First-principles data

an In vacancy near the interface of Al2O3 on In-terminated InP(001), 0.2 Å into the InP from interface 1, the upper cation-terminated (001) face of InP against Al2O3, at a site bonded to 3 O + 2 P by hybrid DFT (HSE06) (remark: one site in one model; this method missed its lab check) -> P-31 Fermi contact hyperfine constant A<sub>iso</sub> of the most spin-polarized atom, charge state 0 151.7 MHz